DFT results

Compound	Symmetry	Theory	Remark	Result
Na3IrF6	P21/c	r2SCAN + spin-orbit coupling	-	r2SCAN gap with the coupling 2.82 eV
molybdenum tetrafluoride	P1	HSE06	-	sizes of the largest moments within atomic spheres (Mo) 1.00 μB
LaCu3Ru4O12	Im-3	r2SCAN	-	electrons per atom (filled shells, La 5d) 1.1; band centre from the Fermi level (filled shells, La 5d) -5.22 eV; electrons per atom (filled shells, La 4f) 0.2; band centre from the Fermi level (filled shells, La 4f) -3.63 eV; electrons per atom (filled shells, Cu 3d) 9.2; band centre from the Fermi level (filled shells, Cu 3d) -3.25 eV
Ni2CoV2O8	Cmce	r2SCAN+U	-	effective density of valence states at 300 K 1.9e+20 per cm³; distance to the next valence band of its spin 0.04 eV; distance to the valence top of the other spin 0.04 eV
C9H5ClN2O2	P-1	r2SCAN+rVV10	-	formation energy -0.12 eV per atom
Ca7Ge6	Pnma	r2SCAN	metallic, and in good metals electrons carry most of the heat	bulk over shear modulus 1.45; longitudinal sound speed 4.96 km/s; transverse sound speed 2.97 km/s; mean sound speed 3.29 km/s; Debye temperature 332 K; minimum lattice thermal conductivity 0.70 W/(m K)
Ba2Ag4SnSb3	P-4m2	r2SCAN+rVV10	-	formation energy -0.57 eV per atom
uranium digermanide	Cmmm	r2SCAN	-	mean Bader basin volume (U) 21.1 Å³; mean Bader basin volume (Ge) 21.3 Å³